Relaxed structures from a DFT study of interstitial N at the Si core of the 90° Shockley partial in SiC (F-43m)

They can include metastable forms and reference structures, such as a clean host or a free molecule. Learned potentials proposed many of the starting structures, and made any amorphous part.

The defect in the dipole's cell (C288NSi288, charge +3), relaxed in r2SCAN:
577
Lattice="15.0888 -15.1411 0.0158 16.9147 15.1411 -0.0209 0 0 12.3218" pbc="T T T"
C 12.056 -10.412 0.011
C 17.402 -10.403 0.012
Si 13.836 -9.778 0.009
Si 19.151 -9.751 0.02
C 8.441 -7.884 0.015
C 13.823 -7.881 0.009
C 19.143 -7.881 0.02
Si 15.608 -7.256 0.01
Si 20.908 -7.257 0.024
Si 10.236 -7.243 0.013
C 15.643 -5.365 0.01
C 20.929 -5.388 0.022
C 10.261 -5.314 0.012
Si 22.701 -4.785 0.032
Si 12.085 -4.714 0.013
Si 17.433 -4.738 0.01
C 22.753 -2.903 0.029
C 27.845 -2.916 0.007
C 12.175 -2.814 0.02
C 17.537 -2.849 0.003
Si 14.031 -2.198 0.013
C 14.28 -0.313 0.015
Si 16.095 0.323 -0.001
C 16.273 2.21 0.008
C 27.272 2.158 0.003
C 11.057 2.33 0.018
Si 18.083 2.84 0
Si 12.825 2.898 0.014
C 18.152 4.73 0.005
C 23.55 4.679 0.028
C 12.862 4.76 0.017
Si 19.951 5.348 0.006
Si 25.352 5.323 0.003
Si 9.349 5.4 0.004
Si 14.633 5.378 0.01
C 9.342 7.244 0.009
C 19.964 7.248 0.001
C 14.633 7.253 0.011
Si 11.107 7.86 0.028
Si 16.4 7.885 0.001
Si 21.751 7.875 0.003
C 16.359 9.772 -0.006
C 21.724 9.782 -0.011
Si 12.827 10.358 0.008
Si 18.121 10.403 -0.013
Si 10.898 0.489 0.141
Si 23.547 2.751 0.065
C 11.081 9.717 0.053
Si 24.523 -2.322 0.173
C 25.058 -0.5 0.605
Si 8.694 0.51 1.017
C 26.591 -0.493 1.313
C 13.059 -12.935 1.541
Si 14.817 -12.296 1.543
C 14.742 -10.407 1.547
Si 16.506 -9.773 1.549
C 7.54 -5.303 1.542
Si 9.349 -4.659 1.528
C 20.149 -2.873 1.546
C 3.801 -2.837 1.536
C 14.88 -2.84 1.55
C 9.361 -2.653 1.499
Si 5.561 -2.184 1.517
Si 16.704 -2.207 1.542
Si 11.323 -2.145 1.55
C 22.171 -0.385 1.491
C 5.278 -0.296 1.506
C 16.95 -0.321 1.522
Si 3.457 0.327 1.519
Si 18.773 0.308 1.498
Si 30.176 0.312 1.501
C 3.287 2.216 1.531
C 18.964 2.196 1.531
C 8.471 2.321 1.485
Si 26.27 2.724 1.55
Si 20.8 2.8 1.535
Si 5.013 2.873 1.524
Si 10.213 2.965 1.539
C 15.493 4.736 1.55
C 20.847 4.705 1.543
C 26.245 4.666 1.538
Si 6.708 5.381 1.543
Si 17.278 5.365 1.545
C 22.665 7.247 1.547
C 17.287 7.255 1.543
Si 19.066 7.881 1.539
C 19.031 9.777 1.531
Si 15.461 10.396 1.535
Si 20.803 10.407 1.525
C 15.371 12.281 1.519
Si 17.107 12.927 1.513
C 16.902 14.82 1.5
C 20.051 -10.4 1.555
Si 11.13 -9.805 1.553
C 11.128 -7.88 1.553
C 16.493 -7.887 1.55
C 21.786 -7.906 1.566
Si 12.929 -7.255 1.551
Si 18.262 -7.254 1.555
Si 23.549 -7.29 1.563
Si 7.541 -7.247 1.554
C 12.963 -5.351 1.553
C 18.292 -5.374 1.552
C 23.542 -5.448 1.568
Si 20.067 -4.756 1.557
Si 25.292 -4.834 1.63
Si 14.773 -4.733 1.551
Si 21.925 -2.273 1.558
Si 26.964 -2.328 1.554
C 11.709 -0.284 1.606
Si 13.504 0.336 1.571
C 13.633 2.222 1.56
Si 15.431 2.853 1.551
C 10.225 4.8 1.554
Si 22.655 5.319 1.566
Si 11.998 5.393 1.554
C 11.99 7.247 1.565
Si 13.751 7.878 1.552
C 13.713 9.751 1.551
C 25.262 -2.994 1.718
C 24.386 2.106 1.656
Si 23.921 0.23 1.869
C 8.005 -0.087 2.669
C 29.281 -0.336 3.001
Si 21.344 0.266 3.022
Si 27.401 0.265 2.958
Si 6.119 0.367 3.014
C 15.728 -12.93 3.08
Si 17.472 -12.29 3.081
C 12.052 -10.42 3.087
C 17.403 -10.409 3.087
Si 13.833 -9.782 3.086
Si 19.153 -9.769 3.089
C 8.44 -7.883 3.095
C 13.822 -7.885 3.089
C 19.137 -7.9 3.092
Si 15.607 -7.257 3.089
Si 20.897 -7.279 3.096
Si 10.231 -7.232 3.089
C 15.644 -5.366 3.09
C 20.905 -5.425 3.095
C 10.247 -5.279 3.084
Si 22.67 -4.846 3.1
Si 6.621 -4.697 3.083
Si 12.083 -4.706 3.091
Si 17.432 -4.737 3.09
C 22.675 -3.022 3.095
C 27.848 -2.902 3.101
C 12.164 -2.806 3.094
C 17.534 -2.85 3.086
C 6.577 -2.736 3.072
Si 2.859 -2.212 3.073
Si 8.426 -2.208 3.057
Si 14.041 -2.191 3.09
Si 19.328 -2.225 3.083
C 2.642 -0.319 3.058
C 14.335 -0.309 3.091
C 19.548 -0.338 3.061
Si 0.826 0.32 3.056
Si 16.135 0.324 3.077
Si 10.939 0.405 3.133
C 5.928 2.236 3.081
C 16.291 2.212 3.083
C 21.661 2.154 3.098
C 27.247 2.164 3.062
C 10.995 2.282 3.111
Si 18.096 2.84 3.076
Si 29.033 2.819 3.055
Si 7.625 2.889 3.054
Si 12.813 2.881 3.101
C 7.615 4.737 3.098
C 12.849 4.748 3.098
C 18.16 4.732 3.081
C 23.547 4.679 3.128
Si 25.352 5.321 3.085
Si 9.356 5.411 3.087
Si 14.631 5.373 3.091
Si 19.958 5.35 3.083
C 14.63 7.248 3.091
C 9.339 7.251 3.095
C 19.972 7.256 3.079
Si 11.111 7.856 3.109
Si 16.398 7.883 3.083
Si 21.763 7.884 3.083
C 11.09 9.701 3.135
C 16.358 9.769 3.076
C 21.744 9.808 3.069
Si 12.827 10.362 3.096
Si 18.119 10.4 3.069
C 18.024 12.291 3.056
Si 14.464 12.917 3.051
Si 23.536 2.753 3.186
Si 24.356 -2.347 3.27
C 9.094 -0.029 3.515
C 23.844 -0.515 3.733
C 22.305 -0.504 4.408
C 26.734 -0.38 4.543
C 13.043 -12.938 4.615
Si 14.809 -12.3 4.616
C 14.737 -10.41 4.625
C 20.051 -10.396 4.626
Si 11.149 -9.782 4.628
Si 16.503 -9.775 4.624
C 11.137 -7.866 4.625
C 16.489 -7.89 4.628
C 21.785 -7.895 4.636
Si 18.258 -7.257 4.627
Si 7.541 -7.247 4.638
Si 12.934 -7.248 4.628
C 18.287 -5.38 4.63
C 7.541 -5.301 4.63
C 12.967 -5.347 4.627
Si 20.061 -4.769 4.631
Si 9.351 -4.663 4.635
Si 14.776 -4.731 4.629
C 20.135 -2.897 4.627
C 3.808 -2.834 4.614
C 14.882 -2.838 4.63
C 9.363 -2.646 4.648
Si 21.907 -2.33 4.616
Si 26.959 -2.271 4.631
Si 5.572 -2.187 4.617
Si 16.704 -2.204 4.627
Si 11.339 -2.135 4.643
C 5.326 -0.296 4.566
C 11.748 -0.272 4.636
C 16.941 -0.319 4.626
Si 3.475 0.331 4.582
Si 13.531 0.34 4.63
Si 18.749 0.314 4.608
Si 30.15 0.309 4.558
C 3.288 2.217 4.6
C 13.652 2.229 4.634
C 18.951 2.203 4.622
Si 20.78 2.815 4.624
Si 26.341 2.805 4.635
Si 5.008 2.877 4.605
Si 15.444 2.856 4.625
C 15.499 4.739 4.629
C 20.841 4.717 4.629
C 26.28 4.711 4.62
C 10.218 4.803 4.635
Si 22.649 5.332 4.649
Si 6.704 5.393 4.617
Si 12.006 5.397 4.642
Si 17.283 5.367 4.623
C 11.989 7.247 4.648
C 17.29 7.256 4.622
C 22.663 7.255 4.629
Si 13.754 7.877 4.633
Si 19.069 7.881 4.62
C 13.716 9.745 4.63
C 19.034 9.778 4.61
Si 15.461 10.398 4.615
Si 20.807 10.408 4.611
C 15.369 12.286 4.597
Si 17.105 12.929 4.591
C 16.889 14.821 4.561
Si 23.55 -7.279 4.651
C 23.545 -5.431 4.654
Si 25.301 -4.823 4.69
C 25.277 -2.974 4.742
C 24.56 2.141 4.74
N 8.507 2.334 4.728
Si 10.251 2.989 4.655
Si 24.989 0.258 4.953
Si 8.893 0.572 5.243
C 2.644 -0.312 6.124
C 19.634 -0.341 6.109
C 29.363 -0.339 6.115
Si 0.814 0.322 6.125
Si 21.516 0.257 6.052
Si 27.567 0.264 6.076
Si 6.016 0.364 6.139
Si 10.995 0.53 6.13
C 21.692 2.155 6.141
C 5.898 2.252 6.141
Si 29.044 2.83 6.148
C 18.03 12.298 6.136
Si 14.469 12.909 6.138
C 15.72 -12.928 6.153
Si 17.462 -12.285 6.152
C 12.055 -10.412 6.169
C 17.402 -10.402 6.16
Si 13.836 -9.778 6.168
Si 19.149 -9.748 6.158
C 8.442 -7.882 6.177
C 13.823 -7.88 6.169
C 19.142 -7.879 6.165
Si 15.607 -7.255 6.169
Si 20.906 -7.253 6.171
Si 10.237 -7.243 6.166
C 15.643 -5.364 6.171
C 20.929 -5.385 6.174
C 10.263 -5.311 6.158
Si 22.7 -4.784 6.191
Si 6.592 -4.712 6.172
Si 12.088 -4.713 6.167
Si 17.433 -4.736 6.17
C 22.753 -2.902 6.189
C 27.845 -2.915 6.167
C 6.518 -2.809 6.163
C 12.183 -2.814 6.167
C 17.537 -2.847 6.168
Si 2.867 -2.205 6.154
Si 8.303 -2.156 6.202
Si 14.04 -2.196 6.17
Si 19.339 -2.223 6.159
C 14.306 -0.311 6.178
Si 16.11 0.324 6.166
C 16.283 2.212 6.168
C 27.271 2.158 6.162
C 11.089 2.376 6.182
Si 18.089 2.842 6.161
Si 23.547 2.752 6.227
Si 12.857 2.924 6.178
Si 7.572 2.974 6.198
C 18.156 4.732 6.166
C 23.55 4.68 6.19
C 7.591 4.792 6.162
C 12.875 4.778 6.178
Si 25.352 5.324 6.165
Si 9.354 5.411 6.183
Si 14.644 5.389 6.172
Si 19.954 5.35 6.168
C 9.342 7.249 6.176
C 14.639 7.26 6.172
C 19.966 7.25 6.163
Si 11.109 7.864 6.193
Si 16.404 7.89 6.163
Si 21.753 7.877 6.167
C 11.082 9.719 6.215
C 16.362 9.776 6.156
C 21.728 9.785 6.154
Si 12.828 10.36 6.169
Si 18.124 10.406 6.15
Si 24.523 -2.322 6.333
C 7.763 -0.284 6.352
C 25.058 -0.499 6.766
C 26.592 -0.492 7.474
C 16.899 14.822 7.65
C 13.057 -12.934 7.698
Si 14.815 -12.294 7.699
C 14.742 -10.405 7.705
C 20.032 -10.36 7.694
Si 11.131 -9.805 7.711
Si 16.506 -9.771 7.704
C 11.128 -7.881 7.709
C 16.493 -7.886 7.708
C 21.778 -7.875 7.712
Si 12.929 -7.253 7.711
Si 18.262 -7.253 7.709
Si 23.548 -7.28 7.727
Si 7.541 -7.245 7.72
C 18.293 -5.374 7.71
C 23.543 -5.441 7.729
C 7.545 -5.304 7.706
C 12.961 -5.347 7.712
Si 20.067 -4.754 7.714
Si 9.36 -4.681 7.69
Si 14.772 -4.732 7.713
C 20.149 -2.873 7.707
C 3.811 -2.823 7.706
C 14.874 -2.838 7.715
C 9.402 -2.748 7.655
Si 21.925 -2.273 7.719
Si 26.965 -2.326 7.715
Si 5.576 -2.155 7.71
Si 11.308 -2.154 7.683
Si 16.699 -2.208 7.708
C 22.172 -0.384 7.654
C 5.225 -0.264 7.685
C 11.635 -0.267 7.686
C 16.937 -0.322 7.698
Si 3.422 0.343 7.683
Si 13.469 0.343 7.701
Si 18.767 0.308 7.667
Si 30.175 0.313 7.656
C 3.26 2.23 7.676
C 13.644 2.226 7.714
C 18.962 2.196 7.695
C 8.437 2.33 7.712
Si 26.271 2.724 7.71
Si 20.799 2.8 7.698
Si 4.966 2.925 7.672
Si 10.217 2.935 7.733
Si 15.435 2.853 7.709
C 15.496 4.737 7.711
C 20.847 4.706 7.706
C 26.246 4.666 7.698
C 10.217 4.782 7.721
Si 22.655 5.32 7.729
Si 6.688 5.425 7.697
Si 11.996 5.387 7.721
Si 17.28 5.367 7.706
C 11.988 7.243 7.727
C 22.666 7.248 7.709
C 17.29 7.257 7.704
Si 13.751 7.877 7.714
Si 19.07 7.885 7.701
C 13.713 9.75 7.712
C 19.037 9.783 7.693
Si 15.461 10.396 7.697
Si 20.811 10.418 7.692
C 15.37 12.281 7.679
Si 17.105 12.929 7.672
Si 25.293 -4.831 7.793
C 24.387 2.106 7.818
C 25.263 -2.991 7.879
Si 8.19 0.524 7.946
Si 23.921 0.231 8.031
Si 27.402 0.265 9.119
C 15.715 -12.926 9.239
Si 17.455 -12.28 9.241
C 12.053 -10.418 9.248
C 17.397 -10.401 9.246
Si 13.835 -9.781 9.247
Si 19.144 -9.752 9.25
C 13.823 -7.883 9.25
C 10.252 -5.308 9.245
Si 6.644 -4.657 9.247
C 17.533 -2.853 9.249
C 6.643 -2.662 9.235
Si 2.85 -2.202 9.233
Si 8.595 -2.15 9.236
Si 19.327 -2.228 9.245
C 2.601 -0.308 9.214
C 9.161 -0.314 9.216
C 19.546 -0.34 9.224
C 29.283 -0.335 9.16
Si 0.805 0.323 9.214
Si 16.092 0.325 9.243
Si 21.343 0.266 9.184
Si 5.956 0.536 9.215
C 16.28 2.21 9.246
C 27.248 2.164 9.222
C 5.815 2.378 9.224
Si 18.09 2.838 9.239
Si 29.035 2.82 9.216
Si 7.551 3.021 9.235
C 18.158 4.732 9.243
C 7.576 4.839 9.239
Si 25.352 5.32 9.247
Si 19.958 5.352 9.245
C 19.976 7.261 9.24
Si 16.397 7.882 9.244
Si 21.769 7.894 9.244
C 16.357 9.768 9.237
C 21.759 9.826 9.231
Si 18.118 10.402 9.23
C 18.019 12.293 9.216
Si 14.463 12.918 9.211
C 8.441 -7.888 9.256
C 19.134 -7.888 9.252
Si 15.608 -7.258 9.25
Si 20.893 -7.265 9.257
Si 10.234 -7.24 9.25
C 15.643 -5.367 9.252
C 20.904 -5.416 9.255
Si 22.67 -4.841 9.262
Si 12.075 -4.703 9.251
Si 17.433 -4.74 9.252
C 22.676 -3.019 9.256
C 27.848 -2.901 9.262
C 12.146 -2.791 9.254
Si 14.015 -2.194 9.253
C 14.249 -0.306 9.26
Si 10.886 0.363 9.261
C 11.022 2.239 9.255
C 21.659 2.153 9.26
Si 23.535 2.752 9.347
Si 12.804 2.865 9.256
C 12.848 4.737 9.257
C 23.547 4.678 9.289
Si 9.348 5.417 9.256
Si 14.626 5.367 9.251
C 14.628 7.244 9.251
C 9.341 7.258 9.256
Si 11.111 7.856 9.273
C 11.091 9.703 9.296
Si 12.827 10.362 9.258
Si 24.357 -2.345 9.431
C 23.845 -0.514 9.895
Si 8.188 0.533 10.487
C 22.307 -0.504 10.569
C 26.737 -0.379 10.705
C 5.202 -0.266 10.727
Si 3.412 0.344 10.749
Si 30.147 0.31 10.722
C 8.425 2.332 10.741
C 16.881 14.823 10.727
C 13.042 -12.937 10.779
Si 14.809 -12.299 10.782
C 14.738 -10.409 10.789
C 20.031 -10.359 10.802
Si 11.149 -9.782 10.792
Si 16.504 -9.774 10.791
C 11.138 -7.868 10.791
C 16.491 -7.89 10.793
C 21.778 -7.869 10.802
Si 18.26 -7.259 10.796
Si 23.549 -7.273 10.812
Si 7.54 -7.246 10.795
Si 12.933 -7.247 10.79
C 18.289 -5.383 10.794
C 23.545 -5.426 10.814
C 7.544 -5.307 10.79
C 12.963 -5.343 10.79
Si 20.062 -4.77 10.796
Si 9.359 -4.684 10.799
Si 14.772 -4.73 10.79
C 20.137 -2.899 10.789
C 3.807 -2.826 10.767
C 9.399 -2.755 10.816
C 14.872 -2.837 10.79
Si 21.908 -2.33 10.778
Si 26.96 -2.27 10.792
Si 5.571 -2.155 10.753
Si 11.296 -2.157 10.823
Si 16.695 -2.208 10.787
C 16.919 -0.321 10.782
Si 13.439 0.343 10.82
Si 18.739 0.312 10.766
C 3.253 2.231 10.767
C 13.634 2.222 10.798
C 18.945 2.201 10.783
Si 15.428 2.849 10.788
Si 20.777 2.814 10.785
Si 26.342 2.804 10.796
Si 4.961 2.925 10.78
Si 10.204 2.917 10.782
C 15.492 4.734 10.79
C 20.839 4.715 10.789
C 26.281 4.71 10.782
C 10.214 4.769 10.788
Si 22.647 5.332 10.809
Si 6.689 5.428 10.786
Si 11.99 5.378 10.799
Si 17.278 5.364 10.785
C 11.986 7.236 10.808
C 17.288 7.254 10.783
C 22.662 7.253 10.789
Si 13.749 7.87 10.793
Si 19.069 7.882 10.78
C 13.714 9.741 10.791
C 19.035 9.779 10.77
Si 15.459 10.395 10.775
Si 20.809 10.416 10.767
C 15.365 12.284 10.758
Si 17.1 12.929 10.751
Si 25.302 -4.821 10.85
C 25.278 -2.973 10.903
C 11.58 -0.269 10.864
C 24.561 2.14 10.902
Si 24.99 0.258 11.114
C 7.739 -0.301 12.021
Si 21.517 0.256 12.21
Si 27.568 0.263 12.24
C 15.719 -12.928 12.324
Si 17.463 -12.286 12.33
Si 6.588 -4.714 12.322
C 6.51 -2.814 12.307
Si 2.86 -2.206 12.31
Si 8.291 -2.151 12.25
Si 19.339 -2.224 12.319
C 2.625 -0.313 12.301
C 19.634 -0.343 12.263
C 29.363 -0.339 12.28
Si 0.807 0.32 12.298
Si 5.996 0.365 12.262
C 21.692 2.154 12.3
C 5.874 2.252 12.294
Si 29.045 2.83 12.312
Si 7.572 2.96 12.294
C 7.582 4.796 12.313
C 18.025 12.295 12.294
Si 14.468 12.908 12.3
